{"compound": "V3Cr5", "space_group": "Cmmm", "method": "PBEsol", "DOS within ~0.4 eV of EF [states/eV per atom]": 0.749}
{"compound": "TaRhNiCu", "space_group": "I4̄m2", "method": "r2SCAN", "unit-cell parameter a [Å]": 3.815, "c lattice constant [Å]": 7.286}
{"compound": "Sn₅CdTe₃Se₃", "space_group": "P1", "method": "PBEsol", "formation enthalpy [eV per atom]": -0.34}
{"compound": "Sr2CaPbTe4", "space_group": "P2/m", "system": "neutral Pb vacancy, 32-atom cell", "method": "LDA", "calculated widest gap in the density of states around EF [eV]": 2.170, "calculated ε(lowest unoccupied) − ε(highest occupied) [eV]": 0.000}
{"compound": "RuWO₅ (110)", "space_group": "Amm2", "system": "4.0 Å slab", "method": "r2SCAN", "remark": "doubtful: the gap is so narrow that the bands may be crossed or inverted", "calculated smallest valence-to-conduction band gap at the same k-point [eV]": 0.041}
{"compound": "ZrTeS₄", "space_group": "C2/m", "system": "free-standing 2D crystal, 5-layer stack", "method": "rVV10", "hole eff. mass (directional harmonic avg.) [mₑ]": 0.203}
{"compound": "CaAu₃Sn₃ (010)", "space_group": "P2₁/m", "system": "4.7 Å slab", "method": "LDA", "remark": "doubtful: it includes the strain energy of another functional's geometry", "surface energy γ [J/m²]": 0.87}
{"compound": "PbSn₃Se₄", "space_group": "Pm", "method": "r²SCANh", "calculated Eg [eV]": 1.00}
{"compound": "ZnN2O6", "space_group": "Pa-3", "system": "Si substituting for N, 1 in 8", "method": "r2SCAN", "unit-cell parameter a [Å]": 7.592, "⟨d⟩ from the doped site to its 3 NNs [Å]": 1.556, "relative change in volume per atom [%]": 4.095}
{"compound": "Sc2Ta3C4", "space_group": "C2/m", "system": "(001) surface, 20.6 Å film", "method": "r2SCAN", "DOS within ~0.2 eV of EF [states/eV per atom]": 0.305}
{"compound": "BaAg₂ZnF₈", "space_group": "P1̄", "system": "V(Ag)[0], 36-atom simulation cell", "method": "HSE06", "DOS within ~0.4 eV of EF [states/eV per atom]": 0.307}
{"compound": "Ruddlesden-Popper Ba2SnO4", "space_group": "I4/mmm", "system": "Li substituting for Sn, 1 in 5", "method": "PBEsol", "total spin magnetic moment of the cell [Bohr magnetons]": 3, "max. atomic spin moment ms [Bohr magnetons]": 0.515}
{"compound": "Sc6C2Bi3", "space_group": "I4/mmm", "system": "(101) surface, 8.7 Å film", "method": "r²SCAN+SOC", "WF [eV]": 3.15}
{"compound": "Au₂CuIn", "space_group": "I4̄m2", "system": "Hg(In), 1 of 9 replaced", "method": "r²SCAN+SOC", "DOS within ~0.4 eV of EF [states/eV per atom]": 0.289}
{"compound": "NaCN4H3O", "space_group": "Pmma", "system": "sheet, 1 layer", "method": "r²SCAN+D3(BJ)", "cleavage energy Ecl [J/m²]": 0.93}
{"compound": "La3NPBi", "space_group": "P21/m", "method": "vdW-DF-cx", "remark": "doubtful: it includes the strain energy of another functional's geometry", "formation enthalpy [eV per atom]": -1.34}
{"compound": "tribarium tungstate", "space_group": "C2/m", "system": "H(O) (3-fold site), 1 of 24 replaced", "method": "r2SCAN", "unit-cell parameter a [Å]": 10.54, "b [Å]": 6.129, "c lattice constant [Å]": 6.313, "mean shortest interatomic distance from the doping site [Å]": 1.987, "relative change in volume per atom [%]": 0.147}
{"compound": "CoGeTe", "space_group": "Pbca", "system": "neutral Te vacancy, 24-atom cell", "method": "M06-SX", "calculated widest gap in the density of states around EF [eV]": 0.223, "calculated ε(lowest unoccupied) − ε(highest occupied) [eV]": 0.223, "expt.": "undoped CoGeTe (orthorhombic, Pbca): band gap = 0.6 eV (approximate)"}
{"compound": "Ti₄MnSe₈", "space_group": "F4̄3m", "method": "PBEsol", "DOS within ~0.4 eV of EF [states/eV per atom]": 0.647, "spin polarisation in the vicinity of the Fermi level [%]": 26.40, "Voigt–Reuss–Hill shear modulus [GPa]": 17.84, "Young's modulus (Voigt–Reuss–Hill average) [GPa]": 48.24, "elastic constant C11 [GPa]": 70.33, "elastic constant C12 [GPa]": 46.25}
{"compound": "Ti₂PdIn", "space_group": "P4/mmm", "system": "Co(Pd), 1 of 8 replaced", "method": "PBEsol", "DOS within ~0.4 eV of EF [states/eV per atom]": 1.160, "total spin magnetic moment of the cell [Bohr magnetons]": 0.082, "max. atomic spin moment ms [Bohr magnetons]": 0.223}
{"compound": "SrScCuSSe2", "space_group": "Cmcm", "method": "PBEsol", "remark": "without LO-TO splitting", "maximum zone-center phonon frequency (no LO-TO splitting) [cm⁻¹]": 281}
{"compound": "Mg4Pt2GaSi", "space_group": "P-6m2", "system": "neutral Pt vacancy (next to 3 Ga), 32-atom cell", "method": "revTPSS", "DOS within ~0.4 eV of EF [states/eV per atom]": 0.228}
{"compound": "W2Mo5", "space_group": "I4/mmm", "system": "neutral Mo vacancy (next to 8 W), 35-atom cell, Mo-rich", "method": "r2SCAN", "energy of formation [eV]": 3.67}
{"compound": "β-As2Te3", "space_group": "R-3m", "system": "Y substituting for Te (3-fold site), 1 in 21", "method": "HSE06+D3(BJ)", "remark": "doubtful: it includes the strain energy of another functional's geometry", "substitution energy E_sub [eV]": -1.99}
{"compound": "TaRh₂Al (100)", "space_group": "I4/mmm", "system": "4.0 Å slab", "method": "HSE06", "DOS within ~0.2 eV of EF [states/eV per atom]": 0.665}
{"compound": "NaBa3Ru2O9", "space_group": "P-3m1", "method": "vdW-DF", "DOS within ~0.4 eV of EF [states/eV per atom]": 0.648}
{"compound": "Sc₄SeS₃", "space_group": "Pm3̄m", "system": "V(S)[0], 32-atom supercell, elemental reference states", "method": "r2SCAN", "remark": "doubtful", "energy of formation [eV]": 4.21}
{"compound": "Mg₂Ag₃In", "space_group": "Cmmm", "method": "PBEsol", "bulk modulus [GPa]": 76}
{"compound": "TiCu₇Au₂", "space_group": "C2/m", "method": "r2SCAN", "mass density [g/cc]": 11.12, "mean nearest-neighbour distance [Å]": 2.611, "unit-cell parameter a [Å]": 8.360, "b [Å]": 3.734, "c lattice constant [Å]": 8.486, "β (conventional cell) [°]": 91.50}
{"compound": "AgTeSe₄ (110)", "space_group": "P2/c", "system": "4.0 Å slab", "method": "PET-OMAD-S (machine-learned potential)", "surface energy γ [J/m²]": 0.13}
{"compound": "Rh₈Sn (001)", "space_group": "I4/mmm", "system": "7.7 Å slab", "method": "PBEsol", "DOS within ~0.2 eV of EF [states/eV per atom]": 1.757}
{"compound": "PbCdSe₂", "space_group": "C2/m", "system": "Al(Pb) (site 1 of 2), 1 of 12 replaced", "method": "TM", "calculated widest gap in the density of states around EF [eV]": 0.651, "calculated ε(lowest unoccupied) − ε(highest occupied) [eV]": 0.000}